CuRuZrSc (space group F$\bar{4}$3m) (using the ScZrRuIr cell parameters) was studied in DFT-r2SCAN (remark: doubtful), where its average band velocity magnitude at E$_{F}$ equals 4.609 10⁵ m/s.
MgSrRb$_{2}$Sb$_{2}$ (space group P$\bar{4}$m2) was studied in r2SCANh, where its calculated min. direct gap equals 1.901 eV.
Within DFT-r2SCAN, AlGaBP$_{3}$ (space group Imm2) is found to have a direction-averaged hole mass m$_{h}$ (harmonic mean) of 0.289 m0.
Cr3VCN (space group Imm2) was studied in DFT-HSE06, where its volume per atom equals 9.4 Å³/atom.
CdZn3Se3Te (space group P3m1) was studied in DFT-r2SCAN, where its direction-averaged hole mass m$_{h}$ (harmonic mean) equals 0.297 m0.
Within optB88-vdW, Sn$_{3}$TiS$_{3}$Se$_{5}$ (space group P3m1) is found to have a volume per atom of 24.9 Å³/atom.
Within DFT-PBEsol, Mg$_{6}$GeO$_{8}$ (space group Fm$\bar{3}$m) (-4.5% equibiaxial strain in (001)) is found to have a lowest zone-center optical phonon frequency (negative if imaginary) of 194.2 cm^-1, a directionally averaged lattice thermal conductivity κ$_{L}$ at 300 K of 16.79 W/(m·K), a κ$_{L}$ (⊥ c, 300 K) of 18.99 W/(m·K), a c-axis lattice thermal conductivity at 300 K of 12.40 W/(m·K) and an average κ$_{L}$ at 300 K (isotopically pure) of 17.31 W/(m·K).
Ga$_{3}$In$_{5}$Sb$_{8}$ (space group R3m) was studied in DFT-PBEsol, where its volume per atom equals 32.4 Å³/atom.
Within PET-OMat-S (machine-learned potential), Y2B (space group R-3m) (on the lattice of Y2C) (remark: without LO-TO splitting) is found to have a highest Γ-point phonon frequency of 451 cm^-1.
Within DFT-PBEsol, Al2InGaPSb3 (space group Amm2) is found to have a lowest zone-center optical phonon frequency (negative if imaginary) of 26.45 cm^-1.
Rh$_{3}$TiY$_{2}$ (space group P4/mmm) was studied in r2SCAN+SOC, where its density of states within about 0.2 eV of the Fermi energy equals 0.598 states/eV per atom.
Within PBEsol+DMFT, Nb$_{4}$SiCN$_{2}$ (space group Pmm2) is found to have a calculated electronic band gap of 0.00 eV.
V$_{3}$HfSi$_{2}$C$_{6}$ (space group P3m1) was studied in MACE-MPA-0 (machine-learned potential), where its elastic stiffness constant C$_{11}$ equals 268.9 GPa, its elastic stiffness constant C$_{12}$ equals 142.1 GPa, its elastic stiffness constant C$_{13}$ equals 109.3 GPa, its elastic stiffness constant C$_{33}$ equals 251.2 GPa and its elastic stiffness constant C$_{44}$ equals -35.14 GPa.
Zn$_{3}$HgSe$_{2}$Te$_{2}$ (space group P3m1) (+1.5% [11$\bar{2}$0] uniaxial strain) was studied in DFT-PBEsol (remark: without LO-TO splitting), where its highest Γ-point phonon frequency equals 214 cm^-1.
MgPtCuPb (space group F-43m) was studied in PET-OMAD-S (machine-learned potential), where its ΔH$_{f}$ equals -0.13 eV per atom.
Within DFT-HSE06, CaAg$_{4}$P$_{2}$ (space group R$\bar{3}$m) is found to have a calculated electronic band gap of 0.00 eV.
Within r2SCAN+D3(BJ), Sr3SSe2 (space group P-3m1) (at 2 GPa) is found to have a volume per atom of 28.1 Å³/atom.
Within DFT-r2SCAN, GaInP$_{2}$ (space group P3m1) (-1.5% [1$\bar{1}$00] uniaxial strain) is found to have a unit-cell edge length a of 3.961 Å, a unit-cell parameter c of 6.634 Å, a ρ$_{calc}$ of 4.496 g/cm³, a mean nearest-neighbor separation of 2.404 Å, a d$_{min}$(Ga–first shell) of 2.360 Å and a maximum first-shell Ga–neighbour separation r$_{max}$ of 2.423 Å.
Within r2SCAN+D3(BJ), GeCl$_{2}$ (space group Pnma) is found to have a ΔH$_{f}$ of -0.93 eV per atom.
CdMgSi$_{2}$P$_{4}$ (space group I$\bar{4}$) was studied in r2SCAN+rVV10, where its direction-averaged hole mass m$_{h}$ (harmonic mean) equals 0.367 m0.
Within DFT-PBEsol, orthorhombic perovskite InYO$_{3}$ (under biaxial strain of +3% in the (001) plane, other dimensions fixed) is found to have a ΔE vs. the undeformed cell of 24.84 meV atom⁻¹ and an average in-plane stress (tensile positive) of 9.611 GPa.
Within DFT-PBEsol, ScZn3 (space group P63/mmc) is found to have a density of states within about 0.2 eV of the Fermi energy of 0.484 states/eV per atom.
Within HSEsol, Co$_{3}$WMo$_{2}$V$_{3}$Ti$_{3}$ (space group Imm2) is found to have a volume per atom of 13.1 Å³/atom.
Within rev-vdW-DF2, RhMo$_{2}$V$_{3}$ (space group P4/mmm) is found to have a volume per atom of 14.1 Å³/atom.
Within DFT-r2SCAN, Zn$_{2}$ScLa (space group Fm$\bar{3}$m) (remark: doubtful: the average over energy may be far from the value at the Fermi level itself, and can even change the other way) is found to have a density of states within about 0.2 eV of the Fermi energy of 1.115 states/eV per atom.
Within PET-OMat-S (machine-learned potential), GaInAsP (space group P$\bar{4}$m2) (+1.5% strain along the [001] axis, no transverse cell relaxation) (remark: without LO-TO splitting) is found to have a highest Γ-point phonon frequency of 321 cm^-1.
Within r2SCAN0, Al$_{4}$PAs$_{2}$Sb (space group P$\bar{4}$m2) (using the Ga$_{4}$PAs$_{2}$Sb cell parameters) is found to have a calculated electronic band gap of 2.46 eV.
Li$_{2}$KSbSe$_{2}$S$_{2}$ (space group Fmm2) was studied in DFT-PBEsol, where its direction-averaged hole mass m$_{h}$ (harmonic mean) equals 1.340 m0, its modulus of rigidity (Hill average) equals 12.40 GPa, its Young's modulus E in the Hill approximation equals 31.76 GPa, its maximum phonon frequency at Γ (simulation cell) equals 365.8 cm^-1, its alloy formation enthalpy from the I$\bar{4}$2m parent compounds KLi$_{2}$SbSe$_{4}$ and KLi$_{2}$SbS$_{4}$ equals 5.068 meV atom⁻¹ and its Poisson's ratio (Hill) equals 0.281.
Within MACE-MPA-0 (machine-learned potential), Cu$_{3}$Ni$_{2}$Pt (space group P$\bar{6}$m2) is found to have a modulus of rigidity (Hill average) of 60.24 GPa, a Young's modulus E in the Hill approximation of 160.6 GPa, an elastic stiffness constant C$_{11}$ of 275.9 GPa, an elastic stiffness constant C$_{12}$ of 146.8 GPa, an elastic stiffness constant C$_{13}$ of 87.09 GPa and an elastic stiffness constant C$_{33}$ of 256.4 GPa.
Within SevenNet-0 (machine-learned potential), In$_{2}$HgCaF$_{10}$ (space group P$\bar{1}$) is found to have a volume per atom of 16.9 Å³/atom.
Al$_{2}$InScN$_{4}$ (space group R$\bar{3}$m) (P = 5 GPa) was studied in SOGGA, where its volume per atom equals 9.8 Å³/atom.
Within DFT-PBEsol, BaLaRu2Ge2 (space group P4mm) is found to have a ΔH$_{f}$ of -0.56 eV per atom.